DFT results

Within r2SCAN+rVV10, I41/amd Sn(101) on P63/mmc AlTi4N3(0001) is found to have a work of separation per unit area of 3.22 J/m2, a shortest film–substrate distance of 2.81 Å and a contact potential difference Φ(Sn) − Φ(AlTi4N3) of -0.774 eV.
Within r2SCAN+rVV10, Fm-3m Pd(111) on Pm-3m ScPd3(111) is found to have a work of separation per unit area of 3.95 J/m2, a shortest film–substrate distance of 2.73 Å and a contact potential difference Φ(Pd) − Φ(ScPd3) of 0.769 eV.
an In(101) coating on zircon-structured HfSiO4(100) was studied in r2SCAN+rVV10 (remark: this method failed a lab check: a work of adhesion's change between two substrates), where its interface separation energy equals 0.560 J/m2, its adhesion work (no more than twice the surface energy of the metal) equals 0.558 J/m2 and its equilibrium contact angle equals 85.5 degrees.
Within r2SCAN+rVV10, tetragonal ZrAl3(001)/tetragonal AlInP2(001) [zincblende (100)] (remark: this method failed a lab check: work of separation) is found to have a work of separation per unit area of 1.88 J/m2.
hexagonal WB2(10-12)/tetragonal NaMgAs(001) was studied in r2SCAN+rVV10 (remark: this method failed a lab check: work of separation), where its work of separation per unit area equals 0.842 J/m2.
Within r2SCAN+rVV10, Fm-3m Pd(111) on Fd-3m SrPd2(111) is found to have a work of separation per unit area of 2.64 J/m2, a shortest film–substrate distance of 2.69 Å and a contact potential difference Φ(Pd) − Φ(SrPd2) of 2.42 eV.
Within r2SCAN+rVV10, trigonal Co2AlSi2(01-11)/tetragonal FePd(001) is found to have a work of separation per unit area of 4.40 J/m2, a shortest film–substrate distance of 2.35 Å and a contact potential difference Φ(Co2AlSi2) − Φ(FePd) of 0.240 eV.
Within r2SCAN+rVV10, Pm-3m HoRh(110) on Fm-3m Au(110) is found to have a work of separation per unit area of 2.98 J/m2, a shortest film–substrate distance of 2.74 Å and a contact potential difference Φ(HoRh) − Φ(Au) of -1.28 eV.
α-Al(110)/cubic K2Pt(110), fit 3 was studied in r2SCAN+rVV10 (remark: this method failed a lab check: work of separation), where its work of separation per unit area equals 1.65 J/m2.
Within r2SCAN+rVV10, α-Al(100)/orthorhombic Zn2SnO4(001) [spinel (100)] (remark: this method failed a lab check: work of separation) is found to have a work of separation per unit area of 2.39 J/m2.
bcc Li(100)/tetragonal ZrS(001), fit 2 was studied in r2SCAN+rVV10, where its work of separation per unit area equals 0.768 J/m2, its shortest film–substrate distance equals 2.21 Å and its contact potential difference Φ(Li) − Φ(ZrS) equals -0.403 eV.
Within r2SCAN+rVV10, α-Al(100)/tetragonal CoGa3(001), fit 2 is found to have a work of separation per unit area of 2.70 J/m2, a shortest film–substrate distance of 2.35 Å and a contact potential difference Φ(Al) − Φ(CoGa3) of -0.448 eV.
P6/mmm YB2(10-11) on I4/mmm Na2HgO2(110), fit 4 was studied in r2SCAN+rVV10 (remark: this method failed a lab check: work of separation), where its work of separation per unit area equals 3.07 J/m2.
Within r2SCAN+rVV10, an Ir(111) coating on SnO2-ended cubic perovskite-structured BaSnO3(001) (remark: this method failed a lab check: a work of adhesion's change between two substrates) is found to have an interface separation energy of 1.89 J/m2, an adhesion work (no more than twice the surface energy of the metal) of 1.89 J/m2 and an equilibrium contact angle of 110 degrees.
hexagonal SrPd5(0001)/hexagonal Zn(0001) was studied in r2SCAN+rVV10, where its work of separation per unit area equals 3.13 J/m2, its shortest film–substrate distance equals 2.55 Å and its contact potential difference Φ(SrPd5) − Φ(Zn) equals 0.922 eV.
tetragonal CdGeAs2(101)/hexagonal WSe2(0001) was studied in r2SCAN+rVV10, where its work of separation per unit area equals 0.223 J/m2, its shortest film–substrate distance equals 3.22 Å and its dipole-induced potential shift at the interface equals 0.0881 eV.
Pnma BaCu2S2(001) on P-3m1 SrMg2Sb2(0001) was studied in r2SCAN+rVV10, where its work of separation per unit area equals 1.27 J/m2, its shortest film–substrate distance equals 2.46 Å and its dipole-induced potential shift at the interface equals 1.05 eV.
Within r2SCAN+rVV10, body-centered tetragonal In(101)/orthorhombic CrB(010) is found to have a work of separation per unit area of 3.13 J/m2, a shortest film–substrate distance of 2.55 Å and a contact potential difference Φ(In) − Φ(CrB) of -0.249 eV.
tetragonal Sr4P2O(001)/cubic BaSe(100), fit 2 was studied in r2SCAN+rVV10, where its work of separation per unit area equals 0.407 J/m2, its shortest film–substrate distance equals 3.09 Å and its dipole-induced potential shift at the interface equals 0.339 eV.
NaCl-type NdTe(100)/rock-salt MgO(100) was studied in r2SCAN+rVV10 (remark: this method failed a lab check: work of separation), where its work of separation per unit area equals 0.392 J/m2.
Within r2SCAN+rVV10, cubic LaCd(100)/monoclinic HfO2(10-1) (remark: this method failed a lab check: work of separation) is found to have a work of separation per unit area of 1.65 J/m2.
Within r2SCAN+rVV10, cubic BP(110)/orthorhombic Zn2SnO4(100) [spinel (110)] is found to have a work of separation per unit area of 1.81 J/m2, a shortest film–substrate distance of 1.54 Å and a dipole-induced potential shift at the interface of 0.0126 eV.
orthorhombic Cu3Ge(001)/trigonal Pr2O2S(0001), fit 3 was studied in r2SCAN+rVV10 (remark: this method failed a lab check: work of separation), where its work of separation per unit area equals 0.995 J/m2.
tetragonal ZnGa2S4(100)/monoclinic BiVO4(010) was studied in r2SCAN+rVV10, where its work of separation per unit area equals 0.479 J/m2, its shortest film–substrate distance equals 1.85 Å and its dipole-induced potential shift at the interface equals 0.689 eV.